| formula | symmetry | case | theory | remark | result |
|---|---|---|---|---|---|
| a-In-Ga-O (cation ratio In:Ga = 2:1) | - | O atom (bonded to 1 In and 3 Ga; 2.74 Å from the defect) at an O vacancy holding one H (charge +1; as H on metal; the missing O was bonded to 1 In and 2 Ga; nearest metals Ga at 1.9 Å, Ga at 2.5 Å, In at 2.6 Å, In at 2.9 Å and Ga at 3.6 Å) | HSE06 on r2SCAN geometries | such values missed their lab check; a learned potential made the glass | ¹⁷O NMR quadrupolar coupling parameter C_Q 2.04 MHz |
| hydroxylated α-cristobalite SiO2(101) with 4.9 single silanols per nm² | - | reaction O-GaCl2* + Sb(SiMe3)3 → O-GaCl(Sb(SiMe3)2)* + SiMe3Cl (ligand swap with a co-reactant; following O-H* + GaCl3 → O-GaCl2* + HCl; the grafted Ga is bonded to one O and one OH of the surface), surface supercell of 1.63 nm² | r2SCAN+rVV10 | - | Bader net atomic charge on the reacting Ga atom, transition state 1.33 e; Bader net atomic charge on the reacting Cl atom, transition state -0.65 e; Bader net atomic charge on the reacting Sb atom, transition state -0.50 e; Bader net atomic charge on the reacting Si atom, transition state 2.66 e |
| cubic Y2O3 | Ia-3 | Ge on Y's site next to Si on Y's site, charge -2, on the Y site with 6 O at 2.25 to 2.33 Å, atom: Ge with 2 O at 1.95 to 1.97 Å and 1 Si at 2.58 Å, part of the defect | r2SCAN ΔSCF | such values missed their lab check | Ge 2p BE shift referenced to the germanium-on-yttrium defect with charge +1 -2.88 eV; initial-state contribution to the Ge 2p core-level shift relative to substitutional Ge on the Y site in charge state +1 -2.40 eV; final-state contribution to the Ge 2p core-level shift relative to Ge on the Y site in charge state +1 -0.48 eV |
| La/H co-substituted polar orthorhombic Hf0.5Zr0.5O2, La at 3.12% of the cation sublattice and H at 1.56% of the anion sublattice | - | zero pressure, one Zr16Hf15LaO63H SQS | r2SCAN+rVV10 | not checked against measurements | arithmetic mean of the Voigt and Reuss bulk moduli 213 GPa; shear modulus (Voigt–Reuss–Hill average) 110 GPa |